Simulation summary

Within RS-DDH, BrSbSr2 (space group R-3m, rhombohedral) is found to have a computed largest Eg near the Fermi energy of 1.766 eV and a computed energy separation between the highest filled and lowest empty states of 1.766 eV.
Br substituting for O in cubic BaZrO3 (space group Pm-3m) (1 in 24) was studied in DSH, where its computed largest Eg near the Fermi energy equals 4.428 eV and its largest atomic spin magnetic moment equals 0.150 Bohr magnetons. Experiment gives undoped BaZrO3 (cubic perovskite, Pm-3m) a band gap of 5.3 eV.
Within CAM-B3LYP, Hg3As2Cl2 (space group P-1) is found to have a computed largest Eg near the Fermi energy of 4.184 eV and a computed energy separation between the highest filled and lowest empty states of 4.184 eV.
Within r²SCAN0, I incorporated on the Br sublattice (I_Br) in Br2CoH4O2 (space group C2/m, monoclinic) (1 in every 6 substituted) (remark: doubtful) is found to have a computed largest Eg near the Fermi energy of 5.203 eV.